When Al2In2ScYN6 (C2, monoclinic) is calculated with PBE (remark: doubtful: the cell and its end members may not have kept one structure), the mixing energy relative to ScInAlN3 and YInAlN3 in the Imm2 structure is 4.076 meV/atom.